DFT results

When trigonal NaAgGeF₆ (P321) is calculated with hybrid DFT (HSE06), the magnetic moment is 0.00 μB per atom.
When trigonal KSrCaNF₂ (P3̄m1) is calculated with DFT (r2SCAN), the magnetic moment is 0.00 μB per atom.
We ran DFT (r2SCAN) on tetragonal La₃SmInBiAs₃ (P4/nmm) (remark: 4f moments left out) and found that its magnetic moment is 0.00 μB per atom.
We ran DFT (r2SCAN) on GeAs (P63/mmc) and found that its magnetic moment is 0.00 μB per atom.